Computed values

r2SCANh predicts that the lanthanum niobium oxide LaNb₂O₆ [#51] has a calculated band-gap energy of 0.0 eV. r2SCANh gives wurtzite-derived Mg2SbN3 [Cmc21] a calculated band-gap energy of 2.7 eV. HSE predicts that zinc hydroxide fluoride (Zn(OH)F) [#19] has a calculated band-gap energy of 5.1 eV. Measurements on Zn(OH)F (Pna21) find an optical gap of 3.25 eV (298 K, indirect transition assumed in Tauc analysis, UV-Vis Tauc plot). HSE gives the bismuth vanadium tungsten oxide BiVWO₇ [#2] a calculated band-gap energy of 3.1 eV. HSE06+D3 gives ZnHfO3 [R-3] a calculated band-gap energy of 5.8 eV. HSE gives EuIn₁₅Te₇Se₁₆I [#1] a calculated band-gap energy of 1.8 eV. r²SCAN predicts that the Ru-Pt compound RuPt [#123] has a calculated band-gap energy of 0.0 eV. HSE predicts that CsRb₃Ba₄Zr₄Nb₄O₂₄ [#215] has a calculated band-gap energy of 3.7 eV. HSE gives α-zirconium(IV) molybdate a calculated band-gap energy of 4.5 eV. G0W0 with spin-orbit coupling gives Ca₃GeSe₃S [#31] a calculated band-gap energy of 1.5 eV. r2SCAN+rVV10 predicts that chalcopyrite cadmium tin diarsenide (no spin) has a calculated band-gap energy of 0.0 eV. Experimentally, CdSnAs2 (chalcopyrite, I-42d) has a band gap of 0.26 eV. HSE predicts that Sb₂O(SO₄)(TeO₃) [#2] has a calculated band-gap energy of 4.7 eV. r2SCAN+rVV10 gives Ca2TeS [R-3m] a calculated band-gap energy of 1.7 eV. r²SCAN gives MgCuGe [P4/nmm] a calculated band-gap energy of 0.0 eV. HSE gives K₄Zn₃H₂F₈ [#139] a calculated band-gap energy of 5.5 eV. HSE predicts that La₄O₄NF [#10] has a calculated band-gap energy of 3.1 eV. HSE gives Be₂Si₂C₃ [#115] a calculated band-gap energy of 1.1 eV. HSE06+D3 predicts that Mg₃Al₂O₃N₂ [#160] has a calculated band-gap energy of 5.5 eV. r2SCAN+rVV10 gives the rubidium copper oxide Rb₅CuO₃ [#71] a calculated band-gap energy of 1.5 eV. r²SCAN predicts that the nickel iridium gallium germanide NiIr₂Ga₂Ge₂ [#123] has a calculated band-gap energy of 0.0 eV. HSE gives CuInAs₂O₄BrF [#2] a calculated band-gap energy of 3.1 eV. HSE predicts that Al₄AsP₃ [#31] has a calculated band-gap energy of 2.5 eV. HSE gives ZnAlNS [#29] a calculated band-gap energy of 3.8 eV. HSE gives Cs₆ZnAs₂Te [#166] a calculated band-gap energy of 1.6 eV. r²SCAN predicts that beryllium molybdate (BeMoO₄) [#223] has a calculated band-gap energy of 4.3 eV. HSE predicts that Mg₆SeS₅ [#12] has a calculated band-gap energy of 3.5 eV. r2SCAN+rVV10 predicts that Mg2SnS4 [Pnma] has a calculated band-gap energy of 2.6 eV. Measurements on it find a band gap of 2.05 eV (orthorhombic, approximate). HSE predicts that Li₆ZnGeSi₂Te₂Se₈ [#4] has a calculated band-gap energy of 2.6 eV. HSE predicts that Na2Ge2O5 [P21/c] has a calculated band-gap energy of 4.9 eV. r2SCAN+U gives Ba₆Mg₂MnZrMo₂O₁₈ [#139] a calculated band-gap energy of 1.9 eV. HSE gives Cd₂SnGeN₄ [#82] a calculated band-gap energy of 1.2 eV. r²SCAN gives dicopper telluride (Cu₂Te) [#164] a calculated band-gap energy of 0.0 eV. When Cu2Te (phase not stated) is measured, the optical gap is 1.08 eV.